Computed values

[GLLB-SC] HfOSe (P4/nmm): calculated band gap = 1.9 eV
[PBEsol] Mg2CdZnO4 (I-42m): conduction-band effective mass = 0.23 m_e
[PET-OMAD-S (machine-learned potential)] Zn5S2Te3 (I-4m2): arithmetic mean of the Voigt and Reuss shear moduli = 26.30 GPa, E_VRH = 68.33 GPa, elastic stiffness constant C11 = 101.0 GPa, elastic stiffness constant C12 = 26.23 GPa, elastic stiffness constant C13 = 45.47 GPa, elastic stiffness constant C33 = 74.45 GPa
[SevenNet-l3i5 (machine-learned potential)] Zr2N2O (I4/mmm): elastic stiffness constant C44 = 16.10 GPa, ν_VRH = 0.396, longitudinal wave speed cL in a polycrystal = 6.704 km/s, transverse acoustic velocity vT in polycrystalline form = 2.786 km/s, Debye temperature from elastic constants = 356.0 K